DFT results

| Formula | Space group | Case | Method | Remark | Result |
|---|---|---|---|---|---|
| diamond cubic Si | - | Fᵢ-Zn_Si pair, charge +1, spin 1, about Cs symmetry, nucleus: Si with 4 Si at 2.34 to 2.36 Å, 6.81 Å from the atom with the most spin, mean of 2 alike | DFT-HSE06 | the ground state is unsure; not fully relaxed; sensitive to the k-mesh | Voronoi atomic spin population ρ 0.038 electrons; spin-up minus spin-down s occupation in the atom's PAW sphere 0.002 electrons; PAW-sphere p spin population of the atom 0.016 electrons; integrated d spin density inside the atomic PAW sphere 0.001 electrons |
| unsupported 6-cation-layer (100) slab cleaved from ferroelectric o-ZrO₂ (Pca21) | - | polar c axis, 2×1 supercell, clean surfaces | r²SCAN on r²SCAN+rVV10 geometries | not checked against measurements | surface energy per unit area (mean of both faces) 1.50 J/m²; energy measured from that of the bulk P21/c monoclinic structure 452.8 meV per cation; bulk energy difference ΔE, parent phase minus monoclinic (P21/c) phase 50.0 meV per cation; absolute vacuum-level difference between the two surfaces 0.00 eV |
| the aqueous cleavage of the Si-N bond of Si(NH2)2F-NHSiH3 (a cluster model of silicon nitride) by water (helped by HF) | - | 3 further explicit waters, etchant at 1 mol/L, associative path | ωB97M-V/SMD//B3LYP-D4 | this method missed its lab check | relative electronic energy of the pre-reactive complex (separated reactants set to zero) -50.6 kJ/mol; electronic energy of the first transition state (Si-O bond formation) relative to the separated reactants -44.6 kJ/mol; electronic energy of intermediate 1 (adduct) referenced to the infinitely separated reactants -81.6 kJ/mol; electronic energy change from the isolated reactants to transition state 2 (3 transfers of hydrogen) -50.6 kJ/mol; relative electronic energy of the second intermediate (adduct, separated reactants set to zero) -97.2 kJ/mol; electronic energy of TS3 (2 H transfers) relative to the separated reactants -84.2 kJ/mol |
| amorphous indium-zinc oxide (1:3 In:Zn) | - | O atom (bonded to 3 In and 1 Zn at 1.98 to 2.31 Å), pristine structure from quench run 2 | DFT-r2SCAN | such values missed their lab check; a learned potential made the glass; the sign means little, as η is near 1 | ¹⁷O quadrupole coupling constant (C_Q) 1.61 MHz; quadrupolar asymmetry parameter ηQ 0.90 |
| alpha-cristobalite SiO₂ (101) surface, single silanol coverage 4.9 /nm² | - | reaction O-Sn(NMe2)3* + H → O-Sn(NMe2)2* + HNMe2 (ligand's removal by a hydrogen atom; following O-H* + Sn(NMe2)4 → O-Sn(NMe2)3* + HNMe2; the grafted Sn is bonded to one O of the surface), 1.63 nm² simulation cell | transition-state theory on HSE06-D3(BJ)//r²SCAN+rVV10 with a CCSD(T) cluster correction | not checked against measurements; a barrierless path may exist; a lower path may exist; the surface has already gained unpaired spins | log10 of the surface reaction rate constant in s⁻¹, starting from the adsorbed state, at 100 °C 2.8; log10 of the surface reaction rate constant in s⁻¹, starting from the adsorbed state, at 200 °C 5.0; log10 of the surface reaction rate constant in s⁻¹, starting from the adsorbed state, at 300 °C 6.4; log10 of the surface reaction rate constant in s⁻¹, starting from the adsorbed state, at 400 °C 7.4 |
| decomposition of SiCl₂* to SiCl* and Cl* on the Sc/Si-terminated (010) surface of ScSi indexed with c < a < b | - | - | harmonic transition-state theory on optB88-vdW//rev-vdW-DF2 | the same calculation in rev-vdW-DF2 missed its lab check on barriers; the program warned about an electronic state; a bond is so stretched that an adsorbate may be little more than its pieces; the barrier may be far too high, as the path may not begin at the reactant's lowest pose; only an estimate, as no saddle converged | log10 of the reverse rate constant in s⁻¹ at 300 °C, per site at unit coverages -3.6 |
| low-density a-InGaZnO₄ model with ρ = 5.53 g·cm⁻³ | - | In atom (with a share of the trapped electrons; neighbours O at 2.07, 2.28, 2.29 and 2.37 Å; nearest metal Zn at 2.73 Å; 2.83 Å from the defect) at interstitial H (charge -1; as a hydroxyl; nearest metals Zn at 2.4 Å, Ga at 2.4 Å, Ga at 2.5 Å, Ga at 2.6 Å and In at 2.7 Å) | DFT-r2SCAN | not checked against measurements; a learned potential made the glass; metals trap two of the electrons, and in HSE06 such forms are almost never as stable as charge +1; includes a lasting rearrangement of the glass; without the cell's charged background, about 0.2 eV higher per unit of positive charge; with the core hole its sign may differ | initial-state chemical shift of the In 1s binding energy from its mean in the defect-free film 0.34 eV; change in the atom's initial-state In 1s binding energy on introducing the defect 0.33 eV |
| Cl-terminated Si₀.₅Ge₀.₅(001)-(2×1), pseudomorphically strained to Si (−2.0%) | - | reaction SiH4(g) + Cl* → H* + SiH3Cl(g) (exchange with a surface group; the two bonds swap partners) at a surface Si atom, 2.36 nm² simulation cell | ωB97M-V//r²SCAN+rVV10 | not checked against measurements; one random arrangement of the alloy | energy barrier measured from the adsorbed state 1.58 eV; transition-state energy relative to the separated reactants 1.43 eV; reverse reaction barrier relative to the adsorbed product state 1.62 eV; overall barrier height, largest energy difference between any state and a later, higher one, counting desorption 1.58 eV |
| Si₄₀O₇₀ model of amorphous SiOₓ with x = 1.75 | - | reaction Si-Si + HF → Si-F + H-Si of one molecule with one Si-Si bond, typical-bond average, N = 3 | PBE0-D3(BJ) on r²SCAN+rVV10 geometries | barely checked against measurements; the glass is a bond-switching model; probably about 0.2 eV too low, to judge by coupled cluster on molecules; many such bonds gave no path | ETS (vs. free gas + empty glass) 1.76 eV; activation barrier ΔE‡ referenced to the molecule's most stable precursor state at the bond 1.98 eV |
| gas-phase dissociative electron attachment e⁻ + MoCl3(OMe) → MoCl2(OMe)⁻ + Cl | - | - | PBE0-D3(BJ)//ωB97X-D3(BJ) | not checked against measurements | reaction threshold energy from thermochemistry at 0 K 1.77 eV |
| sinoite (Si₂N₂O) | - | v_N-O_N pair, charge -1, spin 1/2, about C1 symmetry, nucleus: Si with 1 O at 1.70 Å, 1 N at 1.88 Å and 2 Si at 2.25 to 2.36 Å, with the most spin | PBEsol on HSE06 geometries | - | Voronoi atomic spin population ρ 0.314 electrons |
| 4H-SiC | P6₃mc, no. 186 | P_Si-F_C pair, 4H polytype, charge +1, spin 1/2, on the hexagonal site of Si and the quasi-cubic site of C, about C1 symmetry, nucleus: F with 2 Si at 1.77 Å, part of the defect, 2.58 Å from the atom with the most spin | DFT-HSE06 | in a test radical the isotropic part was over 25% off the all-electron value | isotropic ¹⁹F hyperfine coupling constant 436 MHz; anisotropic ¹⁹F hyperfine constant b (A∥ = a + 2b) 41.1 MHz |